arsenic(III) selenide (space group C2/m), substitutional palladium on the arsenic site (6-fold site), on 1 of 12 sublattice sites / r2SCAN+rVV10 / a 13.50 Å / lattice parameter b 3.733 Å / c lattice constant 9.471 Å / avg. dopant–NN distance (6 neighbors) 2.584 Å / relative change in mean atomic volume -1.715 %
Fe7CoB4 (iron cobalt boride) (space group Amm2), substitutional chromium on the iron site (site 2 of 5), on 1 of 21 sublattice sites / DFT-r2SCAN / a 7.191 Å / lattice parameter b 4.220 Å / c lattice constant 7.189 Å / avg. dopant–NN distance (15 neighbors) 2.493 Å / relative change in mean atomic volume 0.190 %
Ni5Ge3 (nickel germanide) (space group P63/mcm), substitutional silicon on the germanium site, on 1 of 12 sublattice sites / DFT-r2SCAN / a 6.829 Å / c lattice constant 4.827 Å / avg. dopant–NN distance (9 neighbors) 2.360 Å / relative change in mean atomic volume -0.745 %
ScIn2CrO6 (scandium indium chromium oxide) (space group R3), substitutional magnesium on the chromium site, on 1 of 4 sublattice sites / DFT-r2SCAN / a 5.330 Å / c lattice constant 14.18 Å / avg. dopant–NN distance (6 neighbors) 2.095 Å / relative change in mean atomic volume 0.080 %
ThPt2Si2 (thorium platinum silicide) (space group Fmmm) / DFT-PBEsol / a 5.940 Å / lattice parameter b 5.958 Å / c lattice constant 9.939 Å / density 12.81 g/cm^3 / mean NN distance 2.575 Å / average distance d_avg from Th to the 16 nearest atoms 3.228 Å
SrMoF6 (space group R-3), Sb substituting for Mo, 1 in 4 / DFT-r2SCAN / a 6.151 Å / c lattice constant 15.11 Å / avg. dopant–NN distance (6 neighbors) 2.032 Å / relative change in mean atomic volume -0.825 %
TaNb4C5 (space group R-3m) / DFT-r2SCAN / a 3.166 Å / c lattice constant 38.78 Å
Pt2Sn4Ta2PSe15 (space group P3m1), distant dopant pair / r2SCAN+rVV10 / a 7.453 Å / c lattice constant 23.64 Å / shortest P–P distance 4.836 Å
Sc4FeCo3 intermetallic (space group I4/mmm) / DFT-r2SCAN / a 4.382 Å / c lattice constant 12.37 Å / density 5.765 g/cm^3 / mean NN distance 2.677 Å / shortest interatomic contact 2.673 Å
KCuH2 (potassium copper hydride) (space group I-42d) / DFT-HSE06 / a 5.403 Å / c lattice constant 7.578 Å / density 3.142 g/cm^3 / mean NN distance 1.983 Å / average distance d_avg from K to the 4 nearest atoms 2.865 Å
La3Te4 (lanthanum telluride) (space group I-43d), substitutional chlorine on the tellurium site, on 1 of 16 sublattice sites / DFT-r2SCAN / a 9.718 Å / avg. dopant–NN distance (9 neighbors) 3.579 Å / relative change in mean atomic volume 0.005 %
Sr2AuZn5 intermetallic (space group P21/m) / DFT-r2SCAN / a 4.471 Å / lattice parameter b 9.200 Å / c lattice constant 8.660 Å